Calculated properties

MnSnS3 [P2_1/m], AFM, alternating (010) planes by rev-vdW-DF2 → net magnetic moment 0.00 μB/atom
rhombohedral BiAlO3 [R3c], uniaxial strain ε = +2.4% along [11-20] by HSE06 → mean transverse strain -0.545 %